DFT results

Calculations on BaPd2SnAs (I4/mmm) with r²SCAN yield a magnetic moment per atom of 0.0 μB/atom.

Calculations on Sc3CrC3 (Cmcm, orthorhombic) with GGA-PBEsol yield a magnetic moment per atom of 0.0 μB/atom.

With r²SCAN, we obtain for Sr2P (Fd-3m, cubic) a magnetic moment per atom of 0.0 μB/atom.

With r²SCAN, we obtain for Pd6AuTe (Fm-3m, cubic) a magnetic moment per atom of 0.0 μB/atom.

Calculations on K2SnO2 (P-1, triclinic) with r2SCAN+rVV10 yield a magnetic moment per atom of 0.0 μB/atom.

With r²SCAN, we obtain for La2GeCl2 (P-3m1, trigonal) a magnetic moment per atom of 0.0 μB/atom.

With r²SCAN, we obtain for TiCu3Zn (Cmcm, orthorhombic) a magnetic moment per atom of 0.0 μB/atom.

With r²SCAN, we obtain for La2ThSe5 (Pnma, orthorhombic) a magnetic moment per atom of 0.0 μB/atom.

Calculations on In2AlP3 (Cc, monoclinic) with r²SCAN yield a magnetic moment per atom of 0.0 μB/atom.

Calculations on RbNa2TaO4 (I-42m, tetragonal) with r²SCAN yield a magnetic moment per atom of 0.0 μB/atom.

Calculations on SrLaSi4 (I-4m2, tetragonal) with r²SCAN yield a magnetic moment per atom of 0.0 μB/atom.

Calculations on Mg2CdWO6 (P21, monoclinic) with r²SCAN yield a magnetic moment per atom of 0.0 μB/atom.

With r2SCAN+rVV10, we obtain for La3BiO7 (Cmcm, orthorhombic) a magnetic moment per atom of 0.0 μB/atom.

With r²SCAN, we obtain for Tm2Ru (I4/mcm, tetragonal) (remark: 4f moments left out) a magnetic moment per atom of 0.0 μB/atom.

Calculations on sodium selenate (Na2SeO4) (Fddd, orthorhombic) with HSE yield a magnetic moment per atom of 0.0 μB/atom.

Calculations on SrCuMg14O16 (Pmmm, orthorhombic) with r2SCAN+U yield a magnetic moment per atom of 0.0 μB/atom.